compound & case & method & remark & average defect-induced change in the initial-state O 1s binding energy of the same atoms [eV] \\
\hline
a-InGaO (In:Ga = 2:1) & 13 O atoms (those within 4 Å of the defect) at an O vacancy (charge +2; the missing O was bonded to 2 In and 1 Ga; nearest metals Ga at 2.0 Å, In at 2.3 Å, In at 2.6 Å, Ga at 2.9 Å and Ga at 3.7 Å) & r²SCAN & not checked against measurements; a learned potential made the glass; without the cell's charged background, about 0.2 eV higher per unit of positive charge & 0.24 \\
amorphous Ga-Zn oxide (Ga:Zn = 2:1) & 9 O atoms (those within 4 Å of the defect) at an O vacancy holding one H (charge +1; as H on metal; the missing O was bonded to 2 Ga and 1 Zn; nearest metals Zn at 1.9 Å, Ga at 2.0 Å, Ga at 2.5 Å, Ga at 3.1 Å and Ga at 3.2 Å) & r²SCAN & not checked against measurements; a learned potential made the glass; without the cell's charged background, about 0.2 eV higher per unit of positive charge & 0.26 \\